## K at an W site in a-WSi₂, mean over sites
RPBE on r2SCAN geometries results
remark: not checked against measurements; a learned potential made the glass; some hops differ from the host atom's; only 1 site gave a value; sites were chosen for an easy hop of the host's atom
excess activation energy of vacancy-mediated hopping over W's own (hop barrier difference less vacancy binding): -3.62 eV